TPSS run on M'-type yttrium orthotantalate, +0.5% (100) biaxial strain finished: electron effective mass = 1.72 electron masses
LDA run on HfZrSnS6 (P3m1), -2% (0001) biaxial strain finished: electron effective mass = 0.44 electron masses
mBJ run on ordered Zr0.5Ti0.5O2 (P-4m2), at 2 gigapascals (remark: doubtful) finished: electron effective mass = 1.54 electron masses
PBEsol run on K2MnS2 (Ibam), uniaxial [100] strain of +0.8% finished: electron effective mass = 4.01 electron masses
LDA run on ordered GaTe0.25Se0.5S0.25 (R3m) finished: electron effective mass = 0.11 electron masses
LDA run on rhombohedral perovskite lanthanum gallium oxide, +1.5% [0001] uniaxial strain, lateral dimensions fixed finished: electron effective mass = 0.46 electron masses
PBE run on LaBiSc2O6 (P3m1), at 2.5 GPa finished: electron effective mass = 0.67 electron masses
PBEsol run on Be3Zn3SSe5 (P3m1) finished: electron effective mass = 0.21 electron masses
rev-vdW-DF2 run on Sn2SiS4 (P21/c), uniaxial [010] strain of +1.5% (remark: doubtful) finished: electron effective mass = 0.82 electron masses
PBEsol run on YScGa4N6 (Cm), -0.8% (100) biaxial strain finished: electron effective mass = 0.53 electron masses
optB86b-vdW run on ordered In0.5Ga0.5S, 2D slab, strained +1% along both in-plane axes finished: electron effective mass = 0.22 electron masses
PBEsol run on Zn2Sn2GeO8 (C2/m), on the lattice of Cd2Sn2GeO8 finished: electron effective mass = 0.17 electron masses
PBE run on Pb2HfSnO6 (I4mm) finished: electron effective mass = 0.32 electron masses
vdW-DF2 run on Ba3TiO5 (I4/mcm), -0.5% (110) biaxial strain (remark: doubtful) finished: electron effective mass = 1.58 electron masses
PBE run on ordered Sr0.5Ca0.5O (P-6m2), uniaxial [1-100] strain of +1% (remark: doubtful) finished: electron effective mass = 0.76 electron masses
MS2 run on MnBr2 (C2/m), +1.6% biaxial strain in the (001) plane, other dimensions held (remark: doubtful) finished: electron effective mass = 1.92 electron masses